Calculated properties

We ran r²SCAN+rVV10 on the band of the umbrella of SiH3 bonded to Si (one mode per cell) at the reacting site after the step SiH4(g) → SiH3* + H* (at the two atoms of one dimer (bare Si and bare Si)) on clean Si(001)-2×1 (2.4 nm² cell) (remark: the product may have lower forms) and found that its ω$_{harm}$ is 863 cm^-1 and its harmonic vibrational frequency upon H-to-D isotopic substitution is 639 cm^-1.
We ran RPBE at r²SCAN's lattice on B on Si's site next to interstitial Na in α-quartz SiO2 (space group P3221) (charge 0, C1 symmetry, local vibrational mode: the 3rd highest of 3, in a phonon gap) (remark: its lab check passed, but had no case like this; may lie within the host's longitudinal optical band) and found that its harmonic vibrational wavenumber is 870 cm^-1.
When Nb on Hf's site next to interstitial N in monoclinic HfO2 (space group P21/c) (charge 0, at a 3-fold site of O, C1 symmetry, local vibrational mode: the only one, mainly a stretch of O-N) is calculated with HSE06 at r²SCAN's lattice (remark: its lab check passed, but had no case like this; the structure may be metastable in r2SCAN), the harmonic vibrational wavenumber is 1002 cm^-1.
When gaseous PbOF2⁻ (doublet, anion of: difluorooxolead) is calculated with ωB97X-D3(BJ), the harmonic normal-mode frequency no. 1 of 6 counted from the lowest is 132 cm^-1, the harmonic normal-mode frequency no. 2 of 6 counted from the lowest is 141 cm^-1, the harmonic normal-mode frequency no. 3 of 6 counted from the lowest is 155 cm^-1, the harmonic normal-mode frequency no. 4 of 6 counted from the lowest is 420 cm^-1, the harmonic normal-mode frequency no. 5 of 6 counted from the lowest is 425 cm^-1 and the harmonic normal-mode frequency no. 6 of 6 counted from the lowest is 453 cm^-1.